{"formula": "tetragonal TiTaMoAu", "sg": "P4/nmm", "xc": "r2SCAN", "volume per atom [Å³ per atom]": 16.7}
{"formula": "tetragonal BiOS", "sg": "P4/nmm", "xc": "r2SCAN+rVV10", "calculated band gap Eg [eV]": 0.00}
{"formula": "MgBe8C3N2", "sg": "I-4m2", "xc": "r2SCAN", "bulk modulus B [GPa]": 188}
{"formula": "rhombohedral As", "sg": "R3̄m", "xc": "r2SCAN+rVV10", "bulk modulus B [GPa]": 30}
{"formula": "monoclinic SrCaCoN₂", "sg": "C2/m", "xc": "r2SCAN", "spin-spiral stabilization energy relative to the most stable collinear configuration [meV per magnetic atom]": 0.4}
{"formula": "monoclinic BaCo₂GeO₆", "sg": "C2/c", "xc": "r2SCAN+U", "theoretical density [g/cm³]": 5.42, "E_hull (compound itself excluded from the hull) [meV per atom]": -10}
{"formula": "monoclinic CuInXeBr₄", "sg": "P2/c", "xc": "r2SCAN+rVV10", "volume per atom [Å³ per atom]": 36.5}
{"formula": "monoclinic Ca₂TiSe₄", "sg": "Cm", "xc": "r2SCAN", "net spin moment [μB/atom]": 0.00}
{"formula": "LaCoSi", "sg": "P4/nmm", "case": "double counting: fixed, kelvin: 600", "xc": "PBEsol+DMFT at 600 K with a fixed double counting", "percentage of magnetic-ion-derived states at the poorer edge of the DMFT gap Eg, reported as 0 if Eg is zero or set by a wide band [%]": 0.00}
{"formula": "orthorhombic Fe₃GaAl₂", "sg": "Pmmm", "xc": "r2SCAN", "calculated band gap Eg [eV]": 0.00}
{"formula": "SrTiInSi2", "sg": "Cmcm", "xc": "r2SCAN", "remark": "the magnetic order is undecided", "net spin moment [μB/atom]": 0.00}
{"formula": "Mn2GaSi", "sg": "P21", "xc": "r2SCAN", "ΔEf [eV per atom]": -0.19}
{"formula": "monoclinic Ni₂FeAlV₂O₈", "sg": "C2/m", "xc": "r2SCAN+U", "ΔEf [eV per atom]": -2.11}
{"formula": "monoclinic YBiFeMoO₇", "sg": "Cc", "xc": "r2SCAN+rVV10", "ΔEf [eV per atom]": -2.28}
{"formula": "orthorhombic LaAu₃Zn₅", "sg": "Cmcm", "xc": "r2SCAN", "ΔEf [eV per atom]": -0.42}
{"formula": "RbAgFeF6", "sg": "P-421m", "xc": "r2SCAN+U", "bulk modulus B [GPa]": 46}
{"formula": "trigonal FeGaAlRhO₆", "sg": "P3m1", "xc": "r2SCAN+U", "shear modulus [GPa]": 101, "Young's modulus E [GPa]": 265}
{"formula": "monoclinic La₃ScGe₃", "sg": "Cc", "xc": "r2SCAN", "theoretical density [g/cm³]": 5.96, "E_hull (compound itself excluded from the hull) [meV per atom]": 62, "cohesion energy [eV per atom]": 4.83, "total density of states (TDOS) at EF [per eV per atom]": 0.39}
{"formula": "monoclinic Fe₂W₃O₁₂", "sg": "Pc", "xc": "r2SCAN+U", "bulk modulus B [GPa]": 27}
{"formula": "triclinic ZrTiWS₇", "sg": "P1", "xc": "r2SCAN+rVV10", "net spin moment [μB/atom]": 0.00}
{"formula": "CoGaGeO5", "sg": "P-1", "xc": "r2SCAN+U", "ΔEf [eV per atom]": -1.74}
{"formula": "2H delafossite YCuO₂", "xc": "HSE06", "calculated smallest valence-to-conduction band separation at the same k-point [eV]": 4.06}
{"formula": "Rb6Co2O7", "sg": "P21/c", "xc": "r2SCAN", "shear modulus [GPa]": 17, "Young's modulus E [GPa]": 44}
{"formula": "Y2ZnGeO6", "sg": "P21/c", "xc": "r2SCAN", "net spin moment [μB/atom]": 0.00}